Formula & Space group & Case & Theory & Remark & ΔE$_{sub}$ [eV] \\
\hline
LaTaN$_{2}$O & #26 & Zr$_{La}$ (8-fold site), 1 in 8 & r2SCAN & - & 1.54 \\
Ta$_{3}$Zn$_{2}$N & #213 & Nb$_{Ta}$, 1 in 12 & OFR2 & doubtful: it includes the strain energy of another functional's geometry & -0.16 \\
Ru3PtAl4 & Pmmm & Si substituting for Al (next to 6 Al and 8 Ru), 1 in 16 & PET-MAD-S 1.6 (machine-learned potential) & - & -0.04 \\
AgPbAsS$_{3}$ & #14 & Cl$_{S}$ (3-fold site), 1 in 12 & HSE06 & doubtful: it includes the strain energy of another functional's geometry & -0.10 \\
Hf$_{4}$AlP & #124 & Y$_{Hf}$, 1 in 16 & r2SCAN+rVV10 & doubtful: it includes the strain energy of another functional's geometry & 0.87 \\
V$_{4}$AlC$_{2}$ & #63 & B$_{C}$, 1 in 12 & GAM & doubtful: it includes the strain energy of another functional's geometry & -0.10 \\
ZrCu$_{4}$Al$_{8}$ & #12 & Cd$_{Al}$ (12-fold site), 1 in 16 & r2SCAN+D3(BJ) & doubtful: it includes the strain energy of another functional's geometry & 0.64 \\
PdCu$_{4}$Sb & #216 & Co$_{Cu}$, 1 in 16 & HSE06 & doubtful: the cell isn't fully relaxed & 0.09 \\
CuInSi$_{2}$O$_{6}$ & #146 & Sb$_{Si}$ (site 1 of 2), 1 in 8 & HSE06 & doubtful: it includes the strain energy of another functional's geometry & 6.25 \\
Y2RuNi3P4 & P-4m2 & As substituting for P (site 2 of 3), 1 in 16 & HSE06 & - & 0.60 \\
CdZn2S3 & P63mc & Al substituting for Zn (site 2 of 2), 1 in 16 & PET-OMat-S (machine-learned potential) & - & -0.08 \\
Sn$_{2}$Ge$_{3}$Si$_{7}$ & #8 & Al$_{Ge}$ (next to 2 Ge and 2 Si), 1 in 9 & MACE-MPA-0 (machine-learned potential) & - & 0.07 \\
La$_{2}$Pd$_{2}$Pb & #127 & Sn$_{Pb}$, 1 in 6 & r2SCAN & - & -0.21 \\
Ga$_{3}$Al$_{4}$P$_{2}$As$_{5}$ & #160 & Ge$_{As}$ (site 1 of 5), 1 in 15 & HSE06 & doubtful: it includes the strain energy of another functional's geometry & 1.71 \\
MgZn$_{7}$S$_{5}$Se$_{3}$ & #8 & As$_{S}$ (site 3 of 5), 1 in 10 & LDA & doubtful: it includes the strain energy of another functional's geometry & 2.47 \\
ScPdP & #157 & Ag$_{Pd}$, 1 in 9 & PET-OMat-S (machine-learned potential) & - & 1.39 \\
FeAl3Si2 & Pbcn & Os substituting for Fe, 1 in 4 & PET-OMat-S (machine-learned potential) & - & -0.30 \\
Sc$_{2}$IrAg & #123 & Co$_{Ir}$, 1 in 8 & SevenNet-l3i5 (machine-learned potential) & - & 1.55 \\
In4Ga4As3Sb5 & Pmm2 & S substituting for As (site 3 of 3), 1 in 6 & r2SCAN+D4+SOC & doubtful: it includes the strain energy of another functional's geometry & -0.04 \\
Mg$_{2}$CdHgTe$_{4}$ & #38 & Bi$_{Te}$ (next to 1 Cd, 1 Hg and 2 Mg), 1 in 16 & r2SCAN+D3(BJ)-ATM & - & 2.34 \\
CuPd6AuSn4 & P-3m1 & Mg substituting for Au, 1 in 4 & r2SCAN+SOC & doubtful: it includes the strain energy of another functional's geometry & -1.11 \\
TiV5Pd2 & P-4m2 & Ta substituting for Ti, 1 in 4 & r2SCAN+SOC & - & 0.47 \\
InGa4BP6 & P1 & Pb substituting for Ga (site 1 of 4), 1 in 8 & PBEsol+D3(BJ) & doubtful: it includes the strain energy of another functional's geometry & 2.17 \\
BeSiSb$_{2}$ & #122 & B$_{Si}$, 1 in 8 & HSE06 & doubtful: it includes the strain energy of another functional's geometry & 1.38 \\
Hf$_{4}$ZnN$_{3}$ & #194 & C$_{N}$ (site 2 of 2), 1 in 18 & PBEsol & - & 1.50 \\
Ba2BiTaO6 & R-3 & Sn substituting for Ta, 1 in 4 & SCAN+rVV10 & doubtful: it includes the strain energy of another functional's geometry & 5.99 \\
stannite CCdTS & #121 & Ge$_{Cd}$, 1 in 4 & mBEEF & - & 1.84 \\
Fe$_{2}$Al$_{3}$Si & #227 & Ge$_{Si}$, 1 in 4 & r2SCAN-L & - & 1.00 \\
Cu$_{2}$ZnSiS$_{2}$Te$_{2}$ & #42 & I$_{Te}$, 1 in 8 & LDA & doubtful: it includes the strain energy of another functional's geometry & 0.53 \\
β-gallium(II) telluride & - & S$_{Te}$, 1 in 16 & BEEF-vdW & doubtful: it includes the strain energy of another functional's geometry & -0.40 \\
Y$_{4}$Ag$_{3}$Zn & #123 & Au$_{Zn}$, 1 in 4 & r2SCAN+SOC & doubtful: it includes the strain energy of another functional's geometry & -1.09 \\
Ba$_{2}$Zn$_{2}$Al & #12 & Mg$_{Zn}$ (9-fold site), 1 in 12 & HSE06 & doubtful: it relaxed to a cell whose proportions differ from the given one's by over 8% & 0.33 \\